First-principles data

At the r2SCAN level, MnCuCo4Sn2 (P4/mmm) (+1.5% biaxial strain in the (001) plane) (remark: doubtful: it relaxed to a cell whose proportions differ from the given one's by over 8%) shows a net spin moment of 1.0 μB/atom.
According to r2SCAN, trigonal IrRuMoO6 (P3m1, trigonal) ((0001) plane strained biaxially by -1.2%) has a net spin moment of 0.2 μB/atom.
At the vdW-DF2 level, rhombohedral CoMnF6 (R-3, rhombohedral) (remark: not the ground state) shows a net spin moment of 0.8 μB/atom.
At the PBEsol level, cubic AlRuSr2O6 (Fm-3m, cubic) (+2% biaxial (001) strain at constant perpendicular cell length) (remark: not the ground state) shows a net spin moment of 0.3 μB/atom.
According to r2SCAN, Li7Mn5O12 (P2/m) (remark: doubtful: the run may have ended in a false, metastable or unconverged electronic or spin state) has a net spin moment of 0.7 μB/atom.
At the r2SCAN level, trigonal Pr2O2S (praseodymium oxysulphide) (P-3m1, trigonal) ((11-20) plane strained biaxially by +1%) shows a net spin moment of 0.8 μB/atom.
According to PBEsol, tetragonal Ni2PtMnN (P4/mmm, tetragonal) (↑↑ spin arrangement) has a net spin moment of 0.8 μB/atom.
At the HSE06 level, cubic Cd3V (Pm-3m, cubic) (keeping the NbCd3 lattice) shows a net spin moment of 0.6 μB/atom.